DFT results

[PBEsol] Nb3Co2Cu (space group P-3m1, trigonal): cell volume per atom = 14.0 A^3/atom
[HSE06] BaMgAu2 (space group R-3m, rhombohedral): cell volume per atom = 27.4 A^3/atom
[HSE12] CaAuInGa (space group C2/m, monoclinic): cell volume per atom = 21.7 A^3/atom
[PBEsol] Ca3CuAl3Ge2 (space group P-62m, hexagonal): cell volume per atom = 19.8 A^3/atom